First-principles data

LDA gives wz-AlN:Be,Sn with 8.33% Be and 8.33% Sn as percentages of all cation sites (stress-free, one quasi-random Al40Be4Sn4N48 cell, uniform polarization reversal through the layered hexagonal structure) (remark: the same calculation in r2SCAN+rVV10 missed its lab check; real films switch at far lower fields) a theoretical intrinsic coercivity from the steepest slope of the polarization-reversal path, forward of 24.5 MV/cm and an ideal coercive field from the steepest point of the switching energy profile, backward of 25.6 MV/cm.

LDA predicts that cation-codoped polar orthorhombic HfO2 containing Ca (6.25% of cation sites) and Nb (12.5% of cation sites) (stress-free, one quasi-random Hf26Nb4Ca2O64 cell, uniform polarization reversal with the polar and spacer layers swapping roles) (remark: the same calculation in r2SCAN+rVV10 missed its lab check; another path to the same state is lower; real films switch at far lower fields) has a theoretical intrinsic coercivity from the steepest slope of the polarization-reversal path, forward of 13.6 MV/cm and an ideal coercive field from the steepest point of the switching energy profile, backward of 15.4 MV/cm.